Calculated properties

Compound & Space group & Case & Functional & E$_{vac}$ − E$_{CBM}$ [eV] \\
\hline
SrNiRuO$_6$ & #5 & (11$\bar{1}$) facet, 1.5 O (out of 2 O) termination above Ru, from the bulk band edges & r2SCAN+U & 5.5 \\
MgSiO$_3$ perovskite & - & (120) facet, O termination above O and MgO, from the bulk band edges & r²SCAN & 0.5 \\
RhAsO$_4$ & #109 & (101) facet, As termination above O, from the bulk band edges & HSE & 4.0 \\
NaH$_3$Se$_2$O$_6$ & #14 & (011) facet, H termination above Se, O, O and H, from the bulk band edges & HSE & 1.7 \\